Computed values

SiCl2 adsorbed on Si-terminated HfSi(210) (axes b < c < a) by detailed balance with unit sticking on rev-vdW-DF2 (remark: this method missed its lab check on binding energies) => lg(k_des/s⁻¹) at T = 200 °C -10.6, lg(k_des/s⁻¹) at T = 300 °C -5.8, lg(k_des/s⁻¹) at T = 400 °C -2.5
2H-stacked MoS2 (P63/mmc) in which ruthenium substitutes for 4.17% of the molybdenum atoms (impurity density 7.7×10²⁰ cm⁻³), bulk van der Waals crystal, ordered neutral dopants, lattice fixed at undoped-host r2SCAN+rVV10 values, mm2 (C2v) site, without spin-orbit coupling by HSE06 on r2SCAN+rVV10 geometries (remark: not checked against measurements; another form is close in energy, and other methods may prefer it; the valence band edge is ill-defined) => theoretical ⟨E_IB⟩ − E_V of the lowest gap impurity band 0.16 eV, theoretical impurity band bottom of the lowest in-gap band, above the VBM 0.10 eV, theoretical E_IB,top − E_VBM for the lowest in-gap impurity band 0.21 eV, occupancy of the lowest-energy impurity band lying in the gap 100 %, localization on Ru of the lowest impurity band in the gap 16 %, share on Ru's neighbours of the lowest impurity band in the gap 12 %